Simulation summary

Sb substituting for Te (next to 1 Ag, 1 Cu and 2 In) in Ag3CuIn4Te8 (P-4) (1 in 16) was studied in rev-vdW-DF2, where its calculated HOMO-LUMO gap equals 0.000 eV.

Within SCAN+rVV10, SnZnAsSb (Cc) is found to have a calculated HOMO-LUMO gap of 0.146 eV.

Within LC-ωPBE, neutral antisite Bi on the Se sublattice (BiSe) (site 2 of 2) in HBiSe2O6 (Cmc21) (60-atom cell) is found to have a calculated HOMO-LUMO gap of 5.741 eV, a net spin magnetisation per cell of 1 μ_B and a maximum spin magnetic moment on a single atom of 0.202 μ_B.

Sb on the Cd site (SbCd) in Zn2SnCdTe4 (I-4) (1 in 4) was studied in r²SCAN+rVV10, where its calculated HOMO-LUMO gap equals 0.000 eV.

Within GGA-PBEsol, the neutral P vacancy (VP) (site 5 of 5) in Ga6In2P7As (Cm) (32-atom cell) is found to have a calculated HOMO-LUMO gap of 0.000 eV.

Within HSE06, CeCsS2 (R-3m) is found to have a calculated HOMO-LUMO gap of 2.378 eV and a maximum spin magnetic moment on a single atom of 0.982 μ_B.

Cd substituting for Ga in GaAlSb2 (Pca21) (1 in 8) was studied in r²SCAN, where its calculated HOMO-LUMO gap equals 0.000 eV.

Within LDA, ordered PbS0.25Se0.75 (Imm2) is found to have a calculated HOMO-LUMO gap of 0.111 eV.

Within r²SCAN, neutral antisite Pb on the Se sublattice (PbSe) (site 2 of 2) in ordered PbS0.625Se0.375 (P-1) (32-atom cell) is found to have a calculated HOMO-LUMO gap of 0.000 eV.

Within HSE06, Sn on the Te site (SnTe) in stannite CdCu2SiTe4 (I-42m) (1 in 16) is found to have a calculated HOMO-LUMO gap of 0.000 eV.

Within HSE06, neutral antisite Cd on the Sn sublattice (CdSn) in Sn2CdPbSe4 (Pmmm) (32-atom cell) is found to have a calculated HOMO-LUMO gap of 0.000 eV.

Y on the Sn site (YSn) in L12 SnPd3 (1 in 8) was studied in HSE06, where its calculated HOMO-LUMO gap equals 0.000 eV.

The neutral Fe vacancy (VFe) in FeAsO4 (C2) (24-atom cell) was studied in HSE06, where its calculated HOMO-LUMO gap equals 2.487 eV, its net spin magnetisation per cell equals 4 μ_B and its maximum spin magnetic moment on a single atom equals 4.014 μ_B.

Within optB88-vdW, the neutral Sn vacancy (VSn) in SnSi6 (C2/m) (42-atom cell) (remark: doubtful: the moment doesn't fit the electron count, so bands are partly filled on this k-mesh) is found to have a calculated HOMO-LUMO gap of 0.000 eV.

Within HSE06, InCuS2 (R3m) is found to have a calculated HOMO-LUMO gap of 0.066 eV.

Within GGA-PBEsol, Al on the Fe site (AlFe) in FeF2 (Pa-3) (1 in 16) is found to have a calculated HOMO-LUMO gap of 0.000 eV.

In4NAs3 (P21) was studied in GGA-PBEsol, where its calculated HOMO-LUMO gap equals 0.000 eV.

FeLi2Br4 (Cmmm) was studied in HSE06, where its calculated HOMO-LUMO gap equals 3.352 eV and its maximum spin magnetic moment on a single atom equals 3.703 μ_B.

Within GGA-PBEsol, the neutral Mn vacancy (VMn) in MnK4Cl6 (Im-3m) (44-atom cell) is found to have a calculated HOMO-LUMO gap of 0.000 eV.

Within rMS-RPBEl, a neutral Sn-on-Al antisite in SnAl2O4 (Ama2) (42-atom cell) is found to have a calculated HOMO-LUMO gap of 0.849 eV.

Within rev-vdW-DF2, Br on the Se site (BrSe) (site 3 of 5) in Zr2HfSSe5 (P3m1) (1 in 20) is found to have a calculated HOMO-LUMO gap of 0.000 eV.

Ba on the Rb site (BaRb) in Bi2K2RbCs3 (P3m1) (1 in 4) was studied in rev-vdW-DF2, where its calculated HOMO-LUMO gap equals 0.000 eV.

Within HSE06, Fe on the Zn site (FeZn) in ilmenite-type SnZnO3 (R-3) (1 in 8) is found to have a calculated HOMO-LUMO gap of 0.746 eV, a net spin magnetisation per cell of 4 μ_B and a maximum spin magnetic moment on a single atom of 3.690 μ_B.

Within r²SCAN+D3(BJ)-ATM, Mo on the Ta site (MoTa) in BiTa3K4O12 (Im-3m) (1 in 6) is found to have a calculated HOMO-LUMO gap of 0.000 eV.